formula & case & functional & remark & result \\
\hline
B-doped rutile TiO$_2$ with 2 B replacing Ti and 1 O vacancy per 8 formula units & stress-free P1 cell, most stable atomic arrangement found, axes from the ideal rutile unit cell (a ≤ b) & GGA-PBEsol & not checked against measurements; the rutile cell is probably only metastable; undoped rutile TiO2 comes out much too soft; includes local shifts around the defects & mean polar displacement of Ti along a 0.006 Å; mean polar displacement of Ti along b 0.039 Å; mean polar displacement of Ti along c 0.073 Å \\
anatase TiO$_2$ co-doped with 1 Sc on Ti and 1 F on O sites per 8 formula units & lowest arrangement found, stress-free, space group Cmm2, the ideal anatase cell's axes a ≤ b & r²SCAN+rVV10 & not checked against measurements; includes local shifts around the defects & mean polar displacement of Ti along a 0.000 Å; mean polar displacement of Ti along b 0.000 Å; mean polar displacement of Ti along c 0.035 Å; ionic polarization from formal charges 4.3 μC/cm² \\
Sn-alloyed SrTiO$_3$ perovskite with 5 Sn on the Ti sublattice per 8 formula units & single SQS, zero stress, space group P1, pseudocubic axes with a ≤ b ≤ c & GGA-PBEsol & not checked against measurements; omits the quantum motion that keeps real SrTiO3 non-polar; includes local shifts around the defects & mean polar displacement of Ti along a 0.068 Å; mean polar displacement of Ti along b 0.065 Å; mean polar displacement of Ti along c 0.000 Å \\
4-formula-unit SrTiO$_3$ perovskite supercell with 1 Nb substituted for Ti and 1 N for O & stress-free P4 cell, most stable ordering found, pseudocubic frame with a ≤ b ≤ c & LDA & not checked against measurements; functionals disagree on whether it's polar; omits the quantum motion that keeps real SrTiO3 non-polar; includes local shifts around the defects & mean polar displacement of Ti along a 0.000 Å; mean polar displacement of Ti along b 0.000 Å; mean polar displacement of Ti along c 0.089 Å \\
gadolinium-doped TiO$_2$ anatase (2 Gd in place of titanium and 1 vacant oxygen site in 12 formula units) & most stable configuration found, fully relaxed cell, P1 symmetry, ideal anatase axes with a ≤ b & r²SCAN+rVV10 & not checked against measurements; the anatase cell is partly reconstructed; an anion lies between two sites, so this means little; includes local shifts around the defects & mean polar displacement of Ti along a 0.042 Å; mean polar displacement of Ti along b 0.059 Å; mean polar displacement of Ti along c 0.106 Å; ionic polarization from formal charges 22.3 μC/cm² \\
rutile TiO2 with 2 Al for Ti and 1 O vacancy in 16 formula units & lowest arrangement found, (100) film at -1% biaxial strain, space group Cm, the ideal rutile cell's axes & LDA & not checked against measurements; the rutile cell can't hold a distortion that may lower it; undoped rutile TiO2 comes out much too soft; includes local shifts around the defects & mean polar displacement of Ti along a 0.035 Å; mean polar displacement of Ti along b 0.033 Å; mean polar displacement of Ti along c 0.000 Å; ionic polarization from formal charges 7.9 μC/cm² \\
perovskite superlattice with SrTiO$_3$ and SrZrO$_3$ layered parallel to the (110) plane & period of 1 + 1 cation layers, stress-free P21 structure, a ≤ b in pseudocubic notation & LDA & not checked against measurements; omits the quantum motion that keeps real SrTiO3 non-polar & mean polar displacement of Ti along a 0.000 Å; mean polar displacement of Ti along b 0.000 Å; mean polar displacement of Ti along c 0.185 Å \\
perovskite SrTiO$_3$ with 1 Ti substituting for Sr and 1 Sr vacancy per 4 formula units & stress-free P1 cell, most stable ordering found, pseudocubic frame with a ≤ b ≤ c & GGA-PBEsol & not checked against measurements; omits the quantum motion that keeps real SrTiO3 non-polar; includes local shifts around the defects & mean polar displacement of Ti along a 0.121 Å; mean polar displacement of Ti along b 0.089 Å; mean polar displacement of Ti along c 0.503 Å; ionic polarization from formal charges 76.9 μC/cm² \\